[PBE] CuPt-ordered Ga2AsSb in R3m, at 6 GPa: change in volume = -8.799 %